{"compound": "adsorbate-free Ir(111)", "system": "Cl atom (in BCl2; bonded to B, and to Ir of the surface) of the adsorbed product of the step BCl3 → BCl2* + Cl*, coverage = 0.98/nm2", "method": "r2SCAN ΔSCF on r2SCAN+rVV10 geometries", "remark": "its lab check passed, but had no case like this; the product may have lower forms", "Cl 2p3/2 core-electron binding energy (CEBE) from E_F on a scale anchored to one measured line [eV]": 198.60}
{"compound": "amorphous In-Zn oxide (In:Zn = 2:1)", "system": "11 O atoms (those within 4 Å of the defect) at interstitial H (charge -1; as H on metal; nearest metals In at 1.9 Å, In at 1.9 Å, In at 3.0 Å, In at 3.1 Å and In at 3.4 Å)", "method": "r2SCAN meta-GGA", "remark": "not checked against measurements; a learned potential made the glass; the structure isn't a minimum in HSE06; usually not the lowest form at this charge; without the cell's charged background, about 0.2 eV higher per unit of positive charge", "initial-state ⟨E_B(defect) − E_B(no defect)⟩ for the O 1s level of the same atoms [eV]": -0.19}
{"compound": "reaction Ru(acac)3* → Ru(acac)2* + acac* on Ru(0001) precovered with 1.3 acac per nm²", "system": "1.59 nm² cell, acac: acetylacetonate", "method": "harmonic transition-state theory on rev-vdW-DF2", "remark": "this method missed its lab check on clean surfaces' barriers; the barrier may be too high, as the path starts above the reactants' lowest state; any barrier to entering the layer is left out; DFT didn't follow the whole path; may be too fast, as any rise to the separated fragments isn't counted", "common logarithm of the reaction probability per surface collision from the gas phase at 300 °C, layer blocking not included": 0.0}
{"compound": "clean molybdenum (110) surface", "system": "reaction SiMe2(nOct)(NMe2) → C12H28NSi* + H* (by C-H scission; SiMe2(nOct)(NMe2) = (dimethylamino)dimethyl(octyl)silane), in-plane cell area 1.54 nm², pressure of the gas 10 Pa", "method": "transition-state theory on rev-vdW-DF2//r2SCAN+rVV10", "remark": "this method missed its lab check on sticking probabilities; assumes that the H is carried off; crowded by its periodic images", "log₁₀ of the net reaction rate per surface site (s⁻¹) at 150 °C, side reactions ignored": 4.2, "log₁₀ of the net reaction rate per surface site (s⁻¹) at 250 °C, side reactions ignored": 4.2, "log₁₀ of the net reaction rate per surface site (s⁻¹) at 350 °C, side reactions ignored": 4.2, "log₁₀ of the net reaction rate per surface site (s⁻¹) at 450 °C, side reactions ignored": 4.1}
{"compound": "gaseous CF3O", "system": "name: trifluoromethoxy radical", "method": "binary-encounter-Bethe (BEB) theory on Hartree-Fock orbitals with an ωB97M-V threshold", "remark": "not checked against measurements", "electron energy at the peak of the ionisation cross section [eV]": 127}
{"compound": "gaseous Mo(cod)(CO)2", "system": "name: dicarbonyl(1,5-cyclooctadiene)molybdenum", "method": "ωB97M-V//ωB97X-D3(BJ)", "weight of Mo-centered 4d orbitals in the vertical-ionization hole orbital [%]": 73, "weight of C-centered 2p orbitals in the vertical-ionization hole orbital [%]": 12, "weight of O-centered 2p orbitals in the vertical-ionization hole orbital [%]": 10, "r.m.s. radius of the orbital that loses an electron on vertical ionisation [Å]": 1.6}
{"compound": "Cr (single atom) / free-standing pristine 1L 1T-PtS2", "method": "RPBE on r2SCAN+rVV10 geometries", "remark": "not checked against measurements; assumes that the spin changes freely", "activation energy for penetration of the sheet from its lowest-energy site [eV]": 2.51}
{"compound": "LaAl4 intermetallic", "space_group": "I4/mmm", "method": "r2SCAN meta-GGA", "lattice constant a [Å]": 4.360, "lattice parameter c [Å]": 11.162, "observed": "a = 4.48 Å (D1_3)"}
{"compound": "O-deficient site (V_O) with added F close to the a-HfO2/a-InGa3Zn2O8 interface", "system": "within non-crystalline InGa3Zn2O8, 0.7 Å from interface no. 1", "method": "HISS", "remark": "one site in one model; not checked against measurements", "binding energy E_b referenced to an isolated F atom, positive for a bound state, for the Fermi level at the conduction band minimum of amorphous InGa3Zn2O8 [eV]": 4.74}
{"compound": "Al(CH3)Cl2* dissociation to Al(CH3)Cl* + Cl* on the (110) face of the γ phase of TiAl, Al-terminated", "method": "r2SCAN+rVV10//rev-vdW-DF2", "remark": "the same calculation in rev-vdW-DF2 missed its lab check; the slab's lower magnetic state isn't used", "E_TS − E_IS, with the adsorbed reactant as initial state [eV]": 0.27, "apparent activation barrier, referenced to the gas-phase reactant [eV]": -1.59}
{"compound": "Al(C2H5)2F adsorbed on the Al/Ir-terminated IrAl(110) surface", "method": "detailed balance with unit sticking on RPBE//rev-vdW-DF2", "remark": "the same calculation in rev-vdW-DF2 missed its lab check on binding energies", "log10 k_des(200 °C) in s⁻¹": 9.9, "log10 k_des(300 °C) in s⁻¹": 11.6, "log10 k_des(400 °C) in s⁻¹": 12.7}
{"compound": "ZrF4⁺ + AsH3 + 2e⁻ channel in electron ionization of gas-phase ZrF4(AsH3)", "method": "r2SCAN-D4//ωB97X-D3(BJ)", "remark": "not checked against measurements", "thermochemical threshold E_th(0 K) [eV]": 13.73}
{"compound": "MoO2Cl2 adsorbed on F-terminated Si(100)-(2×1) with one F per dimer atom", "system": "adsorbed as the whole molecule, 0.85 per square nanometre", "method": "r2SCAN+rVV10", "remark": "a bond of the surface opens", "distortion energy of the surface on adsorption [eV]": 1.67, "E(adsorbate in adsorbed geometry) − E(relaxed free adsorbate) [eV]": 1.91, "adsorbate-surface interaction energy E_int at the adsorbed geometry [eV]": -4.43, "dispersion component of the adsorption energy from the nonlocal correlation functional [eV]": -0.41, "change in zero-point energy upon adsorption [eV]": 0.02, "maximum adsorbate vibrational wavenumber (harmonic approximation) [cm^-1]": 1035}
{"compound": "Co(0001) with adsorbed BCl", "method": "rev-vdW-DF2", "shortest B-Co distance (adsorbate B, surface Co) [Å]": 2.00, "length of the B–Cl bond in the adsorbed state [Å]": 1.74}
{"compound": "amorphous Si3N4 surface with 4.3 NH2 nm⁻² and 4.3 NH nm⁻²", "system": "reaction [C5H9O2]* + Ru(EtCp)2 → EtCp* + [C5H9O2]Ru(EtCp) (Ru(EtCp)2 = bis(ethylcyclopentadienyl)ruthenium) at a full inhibitor layer of pivalic acid (bound by tBuCOOH + NH2* → C5H9O2* + NH3; 3.4 per nm²), in-plane cell area 1.16 nm², pressure of the gas 10 Pa", "method": "transition-state theory on r2SCAN+rVV10", "remark": "not checked against measurements; from a constrained structure, not a true saddle; its edge-sharing tetrahedra may be unusually reactive; one patch of a glass that a learned potential made; other bonds change too; the slab has a lower form; with estimated vibrations", "Arrhenius E_a of the reaction from the adsorbed state at 250 °C [eV]": 9.32, "log₁₀ of the Arrhenius prefactor for the surface reaction starting from the adsorbed state, in s⁻¹, at 250 °C": 12.9, "log k (base 10, k in s⁻¹) for the surface reaction from the adsorbed state at 250 °C": -76.8, "log10 of the reactive sticking coefficient at 250 °C": -90.0}
{"compound": "W substituting for Ni at the Σ3 (111)[1-10] symmetric tilt grain boundary in CsCl-type NiAl", "system": "substituting for Ni 1.2 Å from the boundary plane, one solute atom per 0.57 nm²", "method": "r2SCAN meta-GGA", "remark": "not checked against measurements", "bulk-to-segregation-site energy difference for the solute, substitutional in bulk NiAl as reference (negative = exothermic segregation) [eV]": 0.28}
{"compound": "gaseous TiCl2Br", "system": "name: bromodichlorotitanium", "method": "CCSD(T)//ωB97X-D3(BJ)", "remark": "not checked against measurements", "E(neutral) − E(anion) with both at the neutral equilibrium geometry [eV]": 1.68, "AEA [eV]": 2.05, "VDE (anion) [eV]": 2.55}
{"compound": "Au2ScAl intermetallic", "space_group": "Fm-3m", "method": "DFT (PBEsol)", "remark": "not checked against measurements; the lattice has imaginary phonons at 295 K in one or more functionals", "specific Sharvin conductance, (001) plane [×10¹⁵ S/m²]": 0.702, "specific Sharvin conductance, (110) plane [×10¹⁵ S/m²]": 0.731, "specific Sharvin conductance, (111) plane [×10¹⁵ S/m²]": 0.778, "ballistic conductance per area, mean over all planes [×10¹⁵ S/m²]": 0.738}
{"compound": "Pt/GaSe monolayer with one upper-face Se monovacancy (one Pt atom, no substrate)", "method": "HSE06+rVV10 on r2SCAN+rVV10 geometries", "remark": "not checked against measurements; the path crosses beside the opening", "activation energy for penetration of the sheet from its lowest-energy site [eV]": 3.81}
{"compound": "corundum (Al2O3)", "system": "Hf dopant on an Al site (HfAl), neutral charge state with 1 unpaired electron", "method": "HSE06 hybrid DFT", "d(Hf–O) to the closest O atom [Å]": 1.99, "distance between Hf and its 2nd closest neighboring O atom [Å]": 2.02, "interatomic distance r(Hf–O) to the 3rd closest O atom [Å]": 2.03, "interatomic distance r between Hf and its 4th–5th closest O atoms [Å]": 2.16, "d(Hf–O) for the 6th nearest O atom [Å]": 2.17}
{"compound": "otherwise clean Ge(001)-2×1", "system": "reaction H* + H* → H2(g) (recombinative desorption) at the two atoms of one dimer (Ge-H and Sn-H), 2.56 nm² cell", "method": "rev-vdW-DF2//r2SCAN+rVV10", "remark": "r2SCAN+rVV10 missed its lab check on barriers; the surface rearranged as it relaxed", "activation energy [eV]": 1.29, "E_a,rev (from adsorbed products) [eV]": 0.89}
{"compound": "gaseous BMe2(NH3)", "system": "name: amminedimethylboron", "method": "ωB97M-V//ωB97X-D3(BJ)", "remark": "the ion is at best metastable", "B 2p AO contribution to the excess-electron MO (fragmented anion) [%]": 44, "B 2s AO contribution to the excess-electron MO (fragmented anion) [%]": 20, "H 1s AO contribution to the excess-electron MO (fragmented anion) [%]": 14, "proportion of the fragmented anion's extra-electron orbital not accounted for by shells occupied in the isolated atoms [%]": 14, "r_rms of the excess-electron orbital (fragmented anion) [Å]": 2.1}
{"compound": "rutile TiO2 with 2 Al for Ti and 1 O vacancy in 16 formula units", "system": "lowest arrangement found, (001) film at +1% biaxial strain, space group Cm", "method": "HSE06 on r2SCAN+rVV10 geometries", "remark": "not checked against measurements; the rutile cell can't hold a distortion that may lower it", "calculated E_g [eV]": 3.50}
{"compound": "alpha-quartz SiO2", "space_group": "P3221", "system": "Ge–C complex (GeSi–CSi), charge +1, spin 1/2, about C1 symmetry, nucleus: Si with 4 O at 1.61 to 1.62 Å, 3.49 Å from the atom with the most spin", "method": "HSE06 hybrid DFT", "Voronoi atomic spin population ρ [electrons]": 0.000}
{"compound": "gas-phase GeHFCl2 fragmenting into GeHCl2 and atomic fluorine", "method": "r2SCAN-D4//ωB97X-D3(BJ)", "remark": "not checked against measurements", "D_0 [eV]": 5.18}
{"compound": "AlN (aluminum nitride)", "system": "P dopant on an Al site (PAl), charge -1, spin 1/2, about Cs symmetry, nucleus: Al with 4 N at 1.87 to 1.94 Å, 3.09 Å from the atom with the most spin, mean of 2 alike", "method": "r2SCAN on HSE06 geometries", "remark": "this charge is never the stable one", "²⁷Al C_Q [MHz]": 3.73, "Voronoi atomic spin population ρ [electrons]": 0.006}
{"compound": "gas-phase reaction Ti(CH2tBu)(NMe2)3 → Ti(NMe2)3 + CH2tBu", "method": "ωB97M(2)//PBE0-D3(BJ)", "bond dissociation enthalpy at 298 K [kJ/mol]": 267.7}
{"compound": "amorphous MoO3, OH coverage 4.1 nm⁻² (native MoOx model)", "system": "reaction Ru(dmbd)(CO)3 → Ru(dmbd)(CO)2* + CO (Ru(dmbd)(CO)3 = tricarbonyl(2,3-dimethylbutadiene)ruthenium), in-plane cell area 1.46 nm², pressure of the gas 10 Pa", "method": "transition-state theory on optB88-vdW//r2SCAN+rVV10", "remark": "r2SCAN+rVV10 missed its lab check on sticking probabilities; an approximate top, which may be no true saddle; an electron probably moves on adsorption; its electronic state is in doubt; one patch of a glass that a learned potential made", "Arrhenius E_a of the reaction from the adsorbed state at 250 °C [eV]": 0.98, "log k (base 10, k in s⁻¹) for the surface reaction from the adsorbed state at 250 °C": 3.9}
{"compound": "LuCuSn intermetallic", "space_group": "P63mc", "system": "relaxed using the r2SCAN functional", "method": "r2SCAN + Boltzmann transport with a constant mean free path", "remark": "this method missed its lab check; the mean Hall coefficient's sign depends on the scattering that is assumed; the bands' parts of the mean Hall coefficient nearly cancel, so unequal scattering could change even its sign; so anisotropic that a polycrystal's value can lie far from the mean", "normal Hall coefficient at 295 K (low field along a, negative for n-type conduction) [×10⁻¹⁰ m³/C]": -18.0, "R_H (ordinary, B → 0, B ∥ c, T = 295 K, negative if electron-like) [×10⁻¹⁰ m³/C]": -0.001, "direction-averaged ordinary low-field Hall coefficient R_H at 295 K (negative for electrons) [×10⁻¹⁰ m³/C]": -12.0}
{"compound": "acidic W–O hydrolysis (cluster: WO2(OH)-OWO2OH, model for: WO3, etchant: aq. H3O⁺)", "system": "3 additional explicit water molecules, 1 M etchant, hydrolysis", "method": "ωB97M-V/SMD//B3LYP-D4", "remark": "this method missed its lab check; probably too high, as the hydronium must stay beside the bond; the metal has fewer neighbors than in many solids, so may react far more easily than its film; the metal may hold too few waters; ωB97M-V's barriers on metals are below measured ones; forms with a further bridge, which can be much lower, were left out", "Gibbs free energy of activation ΔG‡ at 25 °C for the greatest climb from the reactants or any previously reached minimum [kJ/mol]": 47.6, "log₁₀(k_TST/s⁻¹) per bond (25 °C, [etchant] = 1 M)": 4.4}
{"compound": "W", "space_group": "Im-3m", "system": "interstitial O (O_i), H2O and H2 partial pressures of 1 bar each, compound formation neglected", "method": "PBEsol on rescaled r2SCAN geometries", "remark": "the same calculation in r2SCAN missed its lab check on heats of solution", "log₁₀ solubility of O (O/host atomic ratio) at 100 °C": -44.1, "log₁₀ solubility of O (O/host atomic ratio) at 400 °C": -25.2, "log₁₀ solubility of O (O/host atomic ratio) at 800 °C": -16.3}
{"compound": "inward fluorine diffusion at TiSi2(111) (C54 phase, Si-terminated)", "system": "axes a < b < c, 1.5 F atoms/nm², from its most stable site on the surface to that up to 2.15 Å deep", "method": "r2SCAN+rVV10 on rescaled rev-vdW-DF2 geometries", "remark": "not checked against measurements; the clean surface is partly reconstructed", "overall ΔE‡ (no ZPE correction) [eV]": 3.18}